hexagonal La2O3 (P-3m1) was studied in PBE (remark: doubtful: it includes the strain energy of another functional's geometry), where its E_form equals -3.44 eV atom⁻¹. Experimentally, it has a formation enthalpy of -428.7 kcal/mol (hexagonal, 298.15 K).
Within PBEsol, Ni on the Rh site (Ni_Rh) (site 2 of 4) in Co2 Rh1 (P3m1) (Ni doping level: 25%) is found to have a lattice constant a of 2.554 Å, a length of lattice vector c of 24.21 Å, a mean distance between the dopant and its 12 nearest neighbours of 2.534 Å and a relative change in mean atomic volume of -2.223 %.